Compound, Symmetry, Case, Method, Remark, Result
BaAgAl2, C2/m, -, PBEsol, -, D(E) averaged from about 0.4 eV below to about 0.4 eV above EF 0.696 states/eV per atom
HfIrAl5, "P4/mmm, tetragonal", "Ta at the Hf position, 1 out of 4", r²SCAN+SOC, -, substitutional energy 1.21 eV
TaNbGe, Pnma, "(001) surface, 12.7 Å film", SevenNet-l3i5 (machine-learned potential), -, E_surf 1.83 J m⁻²
NbVAu10, "C2/m, monoclinic", -, r²SCAN, "not the ground state; doubtful: the cells may be in different spin or electronic states, so their differences needn't come from the stated change", mixing enthalpy with respect to Cmmm NbAu5 and Cmmm VAu5 -4.410 meV atom⁻¹
HfPtPdCu, "I-4m2, tetragonal", -, PBEsol, without LO-TO splitting, highest Γ-point phonon frequency 187 cm-1
ordered Cu2ZnSiTe0.5Se3.5, "P1, triclinic", -, r²SCAN, -, volume per atom 21.8 Å^3/atom
Al2B2P3Sb, R3m, -, PBEsol, -, shear sound speed (polycrystalline) 4.188 km s⁻¹; Debye temperature from elastic constants 532.0 K
Ba4SO3, P-43m, -, AM05, -, isotropic shear modulus μ (Hill approximation) 6.48 GPa; Young's modulus (Voigt–Reuss–Hill average) 18.59 GPa; highest phonon frequency at q = 0 for the cell used in the calculation 349.0 cm-1; mixing enthalpy with respect to F-43m BaO and F-43m BaS 51.29 meV atom⁻¹; Hill-averaged Poisson ratio 0.434; longitudinal acoustic velocity (polycrystalline average) 3.518 km s⁻¹
ordered Cs0.2Rb0.8F, "C2/m, monoclinic", -, PBEsol, -, lowest zone-center optical phonon frequency (negative if imaginary) 48.17 cm-1
LaScTiIr2, "I-4m2, tetragonal", "Hf at the Sc position, 1 out of 5", r²SCAN, "doubtful: the average over energy may be far from the value at the Fermi level itself, and can even change the other way", D(E) averaged from about 0.4 eV below to about 0.4 eV above EF 0.878 states/eV per atom
Ni2In3, "P-3m1, trigonal", "W at the Ni position, 1 out of 12", PBEsol, -, D(E) averaged from about 0.4 eV below to about 0.4 eV above EF 0.438 states/eV per atom
(101)-oriented PdNi4 surface, "I4/mmm, tetragonal", 10.1 Å thick layer, PBEsol, -, E_surf 2.38 J m⁻²
VMnFeCo, F-43m, "neutral Fe vacancy, 32-atom cell, from the pure elements", PBEsol, doubtful, E_form 2.51 eV
YHf5In8, "Cm, monoclinic", intermediate pair, r²SCAN, doubtful: the result may have an error that comes from the set-up or the analysis, defect pairing energy (negative when pairing is favourable) -0.173 eV
Ga6P3As2Sb, Pm, "neutral As vacancy (site 2 of 2), 24-atom cell, from the pure elements", HSE06, doubtful: it includes the strain energy of another functional's geometry, E_form 3.42 eV
(110)-oriented CoPtSi surface, "F-43m, cubic", 5.8 Å thick layer, r²SCAN, doubtful, work function 4.74 eV
TiTaN, "P3m1, trigonal", -, optPBE-vdW, doubtful: it includes the strain energy of another functional's geometry, formation energy from the elements -1.19 eV atom⁻¹
YFe4Ge2, -, "(100)-cut slab, thickness of about 7 Å, with substitution of the outermost Ge by Pb", AM05, -, net magnetic moment μ 0.75 μ_B/atom
Nb2Se3Te, P-6m2, "As substituting for Te, 1 in 6", r²SCAN, -, D(E) averaged from about 0.4 eV below to about 0.4 eV above EF 0.747 states/eV per atom
MgSc2Ir, -, "(110)-cut slab, roughly 9 angstroms thick, using the ordered phase's crystallographic axes, outermost iridium atoms replaced by cobalt", HSE06, -, D(E) averaged from about 0.2 eV below to about 0.2 eV above EF 0.643 states/eV per atom
ZnOsF6, "R-3, rhombohedral", "Bi at the Os position, 1 out of 4", r²SCAN, -, D(E) averaged from about 0.4 eV below to about 0.4 eV above EF 0.153 states/eV per atom; spin polarisation near the Fermi level -99.97 %; total spin magnetic moment of the cell 7 Bohr magnetons; maximum local spin moment 1.355 Bohr magnetons
Y2Sc2Ge2N, "I4/mmm, tetragonal", "neutral Y-on-Sc antisite defect, 35-atom simulation cell, with respect to the elemental phases", r²SCAN, -, E_form 0.85 eV
FeSi2, "P4/mmm, tetragonal", "Pt at the Si position, with 6.25% platinum", HSEsol, -, D(E) averaged from about 0.4 eV below to about 0.4 eV above EF 0.168 states/eV per atom
Ba2ZnGa3Al4, "P-4m2, tetragonal", "neutral Al vacancy (site 2 of 3), 30 atoms per supercell", r²SCAN, -, average outward breathing displacement of the defect's nearest neighbours 0.065 Å; largest host-atom relaxation distance 0.127 Å
ordered Ba0.5Sr0.5, -, "(10-10)-cut slab, thickness of about 11 Å, with substitution of the outermost Ba by Ca", PBEsol, -, ⟨dNN⟩ 4.051 Å; thickness between the outermost atoms 8.287 Å; substituent–host NN distance in the slab 3.928 Å
Ti3WAl2C2, "P3m1, trigonal", "Mo at the Ti position (site 2 of 3), 1 out of 12", optB86b-vdW, doubtful: it includes the strain energy of another functional's geometry, substitutional energy 0.84 eV
Cu2HgSnSSe3, "Cm, monoclinic", "Ge at the Sn position, 1 out of 4", r²SCAN, -, substitutional energy 0.29 eV
PtNi3Al4, I4/mmm, "(100) surface, 8.2 Å film", HSE06, doubtful: it includes the strain energy of another functional's geometry, E_surf 1.56 J m⁻²
Zr2NbCN2, "I4/mmm, tetragonal", "neutral Nb vacancy, 30 atoms per supercell", PBEsol+DMFT, -, max. long-lived d moment (PM state) 0.064 Bohr magnetons; maximum short-time (τ = 0) d-shell moment 1.631 Bohr magnetons
(11-20)-oriented NiCuAl3 surface, "R3m, rhombohedral", 5.5 Å thick layer, r²SCAN+rVV10, doubtful, D(E) averaged from about 0.2 eV below to about 0.2 eV above EF 0.414 states/eV per atom
ordered Co2HfSi0.5Ge1.5, "Amm2, orthorhombic", -, r²SCAN, -, volume per atom 13.9 Å^3/atom
SrCoGe2, R-3m, "neutral Ge vacancy, 32-atom cell", PBEsol, -, D(E) averaged from about 0.4 eV below to about 0.4 eV above EF 0.758 states/eV per atom; spin polarisation near the Fermi level -13.07 %; maximum local spin moment 0.537 Bohr magnetons